DFT results

## an O dangling bond (backed by one Si) near the interface of SiO2 on the polar faces of 4H-SiC, 3.3 Å into the amorphous SiO2 from interface 1, the Si face, (0001), of 4H-SiC against SiO2, total charge +1, reaction: among the atoms of O-H + H on an anion, a step that breaks Si-C, O-H and O-H and forms C-H and O-H
HSE06 results
remark: one path at one site in one model; a more direct path may be much lower; an end point may not be fully relaxed; more than one step, with one saddle converged; this method missed its lab check
activation energy of the forward reaction: 1.44 eV
backward barrier: 2.38 eV

## an O vacancy near the interface of HfSiO4 on Si(001), 2.7 Å into the amorphous HfSiO4 from interface 1, the upper (001) face of Si against HfSiO4, total charge 0, reaction: the O vacancy + H2 → 2 H on its cations
HISS results
remark: one path at one site in one model; an end point may not be fully relaxed; more than one step, with one saddle converged; not checked against measurements
activation energy of the forward reaction: 0.74 eV

## a regular Si-O bond near the interface of SiO2 on Si(001), 0.7 Å into the amorphous SiO2 from interface 1, total charge 0, reaction: among the atoms of Si-O + HF, a step that breaks F-H and forms Si-F and O-H
r2SCAN+rVV10 results
remark: one path at one site in one model; a more direct path may be much lower; the reactants have a lower arrangement; not checked against measurements
activation energy of the forward reaction: 0.94 eV

## threefold-coordinated Si with two O and one Ge neighbours near the SiO₂/Ge(001) interface, 1.1 Å into the amorphous SiO2 from interface 2, total charge 0, reaction: Si• + H2 → Si-H + H
HISS results
remark: one path at one site in one model; the dangling bond's spin starts on another atom; the bonds that change differ from those named; the released atom ends up bonded, not free; the same calculation in HSE06 missed its lab check
activation energy of the forward reaction: 1.50 eV
backward barrier: 1.45 eV
energy of reaction (final minus initial state): 0.05 eV

## vacant O site near the amorphous Al₂O₃/monolayer MoS₂ interface, 6.2 Å into the amorphous Al2O3 from interface 1, total charge 0, reaction: the O vacancy + H2 → 2 H on its cations
HSE06+D3(BJ) results
remark: one path at one site in one model; may include a change elsewhere in the stack; the climb out of an intermediate well exceeds this barrier; more than one step, with one saddle converged; not checked against measurements
activation energy of the forward reaction: 0.16 eV

## a Si dangling bond (backed by two N and one O) near the interface of Si4O5N2 on Si(001), 1.9 Å into the amorphous Si4O5N2 from interface 1, total charge 0, reaction: Si-H + H2S → Si-SH + H2
r2SCAN+rVV10 results
remark: one path at one site in one model; an end point may not be fully relaxed; not checked against measurements
activation energy of the forward reaction: 2.19 eV

## As• defect bonded to one each of Al, Ga and In near the Al₂O₃/In₀.₅Ga₀.₅As(001) (As-terminated) interface, 1.0 Å into the In0.5Ga0.5As from interface 2, the lower As-terminated (001) face of In0.5Ga0.5As against Al2O3, total charge -1, reaction: As-H + H in a bond of the channel → bare As + H2
HISS results
remark: one path at one site in one model; the bonds that change differ from those named; an end point may not be fully relaxed; not checked against measurements
activation energy of the forward reaction: 1.20 eV

## a regular Al-O bond near the interface of Al2O3 on In-terminated InAs(001), 2.4 Å into the amorphous Al2O3 from interface 1, the upper cation-terminated (001) face of InAs against Al2O3, total charge 0, reaction: among the atoms of Al-O + H2, a step that breaks O-Al, O-Al, Al-O, Al-O, Al-O, Al-O and H-H and forms In-H, Al-O, Al-O, O-Al and O-H
r2SCAN results
remark: one path at one site in one model; a more direct path may be much lower; HSE06 and r2SCAN have different tops; not checked against measurements
activation energy of the forward reaction: 1.03 eV
backward barrier: 0.87 eV

## Ge dangling bond bonded to two Si atoms and one Ge atom near the interface between SiO₂ and fully relaxed Si₀.₇₅Ge₀.₂₅(001), 1.4 Å into the Si0.75Ge0.25 from interface 1, total charge 0, reaction: Ge• + H2O → Ge-OH + H
LC-ωPBE results
remark: one path at one site in one model; the bonds that change differ from those named; the released atom ends up bonded, not free; more than one step, with one saddle converged; not checked against measurements
activation energy of the forward reaction: 1.91 eV

## a regular Si-O bond near the interface of orthorhombic Hf0.5Zr0.5O2(100) on amorphous SiO2, 0.6 Å into the amorphous SiO2 from interface 1, total charge 0, reaction: among the atoms of Si-O + NH3, a step that breaks Hf-O, Hf-O and N-H and forms Hf-O and O-H
HISS results
remark: one path at one site in one model; a more direct path may be much lower; not checked against measurements
activation energy of the forward reaction: 2.77 eV
backward barrier: 0.26 eV

## near-interface trivalent silicon (two Si back bonds, one O back bond), HfO₂ on Si(001), 0.6 Å into the Si from interface 2, the lower (001) face of Si against HfO2, total charge 0, reaction: Si• + H2O → Si-OH + H
RPBE results
remark: one path at one site in one model; the released atom ends up bonded, not free; the start was held apart, and is no minimum; more than one step, with one saddle converged; the path dips below its start; not checked against measurements
activation energy of the forward reaction: 0.56 eV

## a Ge dangling bond (backed by two Ge and one O) near the interface of Al2O3 on Ge(001), 0.9 Å into the Ge from interface 1, the upper (001) face of Ge against Al2O3, total charge 0, reaction: Ge-H → bare Ge + H in a nearby bond
RPBE results
remark: one path at one site in one model; the bonds that change differ from those named; not checked against measurements
activation energy of the forward reaction: 1.77 eV
backward barrier: 1.14 eV
energy of reaction (final minus initial state): 0.63 eV

## C3≡Si• dangling bond near the Al₂O₃/4H-SiC(0001) interface, 0.8 Å into the 4H-SiC from interface 1, the Si face, (0001), of 4H-SiC against Al2O3, total charge 0, reaction: Si• + NH3 → Si-NH2 + H
RPBE results
remark: one path at one site in one model; an end point may not be fully relaxed; more than one step, with one saddle converged; the path dips below its start; not checked against measurements
activation energy of the forward reaction: 0.36 eV

## a-La₂O₃/a-SiO₂ interface with a nearby oxygen vacancy, 0.3 Å into the amorphous SiO2 from interface 1, total charge +2, reaction: H in the O vacancy + H on a nearby anion → the vacancy + H2
HSE06 results
remark: one path at one site in one model; the H2 is bound to the site; a doubtful saddle; no saddle lies above both ends; the reactants have a lower arrangement; not checked against measurements
activation energy of the forward reaction: 1.86 eV

## regular Si-N bond near the interface of Si₃N₄-covered polar Al₀.₂₅Ga₀.₇₅N faces, 1.1 Å into the amorphous Si3N4 from interface 2, the N face, (000-1), of Al0.25Ga0.75N against Si3N4, total charge 0, reaction: among the atoms of Si-N + a free H atom, a step that forms N-H
RPBE results
remark: one path at one site in one model; a more direct path may be much lower; an end point may not be fully relaxed; the start is hardly a minimum; the climb out of an intermediate well exceeds this barrier; more than one step, with one saddle converged; no saddle lies above both ends; not checked against measurements
activation energy of the forward reaction: 0.00 eV

## O vacancy near the interface of SiO₂ on polar GaN surfaces, 1.2 Å into the amorphous SiO2 from interface 1, the Ga face, (0001), of GaN against SiO2, total charge 0, reaction: the O vacancy + H2 → 2 H on its cations
r2SCAN results
remark: one path at one site in one model; more than one step, with one saddle converged; not checked against measurements
activation energy of the forward reaction: 1.60 eV
backward barrier: 2.48 eV

## regular Si–O bond near the m-HfO₂(001)/a-SiO₂ interface, 0.6 Å into the amorphous SiO2 from interface 1, total charge 0, reaction: Si-O + HCl → Si-Cl + H-O
HSE06 results
remark: one path at one site in one model; the bonds that change differ from those named; an end point may not be fully relaxed; not checked against measurements
activation energy of the forward reaction: 2.18 eV
backward barrier: 0.82 eV
energy of reaction (final minus initial state): 1.36 eV

## a regular Ge-O bond near the interface of HfO2 on Ge(001), 0.0 Å into the Ge from interface 1, the upper (001) face of Ge against HfO2, total charge 0, reaction: Ge-O + H2 → Ge-H + H-O
HSE06 results
remark: one path at one site in one model; the bonds that change differ from those named; an end point may not be fully relaxed; the path dips below its start; not checked against measurements
activation energy of the forward reaction: 1.68 eV

## near-interface trivalent silicon (two Si back bonds, one O back bond), Al₂O₃ on Si(001), 0.6 Å into the Si from interface 2, the lower (001) face of Si against Al2O3, total charge 0, reaction: Si-H + H2O → Si-OH + H2
r2SCAN+rVV10 results
remark: one path at one site in one model; not checked against measurements
activation energy of the forward reaction: 1.32 eV
backward barrier: 1.46 eV
energy of reaction (final minus initial state): -0.14 eV